crystal; symmetry; system; theory; remark; result
bimolecular gas-phase abstraction step CF₃ + GeH₄ → CHF₃ + GeH₃; -; -; ωB97X-D3(BJ); -; "activation entropy ΔS‡ at 298 K and 1 bar for the doublet pathway from isolated reactants -116.1 J/(mol K); zero-point energy correction to the activation enthalpy from separated reactants (doublet pathway) -4.7 kJ mol⁻¹"
aqueous [Fe(C7H4O3)(H2O)4]⁺; -; "octahedral, sextet, ligand bound by 1 carboxyl O and 1 phenolic O; ligand, in any protonation state: salicylate"; ωB97M-V/SMD//B3LYP-D4 with no outer waters; -; "IAO partial charge of Fe 1.89 e; intrinsic atomic orbital charge on the salicylate ligand -1.35 e; average net charge per water ligand from IAO population analysis 0.11 e; maximum hydrogen IAO charge 0.445 e; Fe spin population 4.29"
non-crystalline InGaZnO₄ carrying 6.9 OH per nm² of surface; -; "N atom (bonded to 2 C and Hf; N-C 1.45 Å, N-Hf 2.08 Å) of intact adsorbed Hf(NEtMe)4, adsorbed at an areal density of 0.43/nm²"; HSE06 ΔSCF on r2SCAN+rVV10 geometries; "its lab check passed, but had no case like this; one small patch, and a learned potential made the glass; the surface is metastable, as it has a lower form; at best metastable, as a reacted form is lower"; EB(N 1s) (adsorbate-free surface E_vac = 0, calibrated to one experimental line) 402.27 eV
wurtzite AlN; P63mc; Zn on Al's site next to a vacancy of N, charge +1, spin 1/2, about Cs symmetry, nucleus: Al with 4 N at 1.87 to 1.92 Å, 2.99 Å from the atom with the most spin, mean of 2 alike; r2SCAN on HSE06 geometries; the sign means little, as η is near 1; ²⁷Al quadrupolar coupling constant -3.09 MHz